Simulation summary

[r2SCAN] Hf4Au3Na5O12 (space group #189): shear modulus = 38 GPa, Young's modulus = 99 GPa
[r2SCAN] AlFeGe (space group #107): density = 6.57 g/cm³, energy above competing phases = 122 meV/atom, cohesive energy = 4.09 eV/atom, states at Fermi level = 0.23 per eV per atom
[HSEsol] SrCa2F6 (space group P-3m1): net magnetic moment = 0.00 μB per atom
[r2SCAN] Sr2CuPaO6 (space group P21/c), neutral O vacancy, O-rich: formation energy = 2.90 eV
[r2SCAN+rVV10] WZn3O6 (space group #121): shear modulus = 58 GPa, Young's modulus = 154 GPa
[r2SCAN+rVV10] Sn2Sr3Se5 (space group #12), neutral vacant Se site (VSe): change of the net moment by a vacancy = 0.00 μB
[r2SCAN] Ta2Sr2O7 (space group #36): mean surface energy of the equilibrium shape = 0.91 J/m², share of the equilibrium shape on its main form of face = 45 %, flatness of the equilibrium shape = 1.95
[r2SCAN] Zn4Be2Au3Cu6 (space group #71): net magnetic moment = 0.00 μB per atom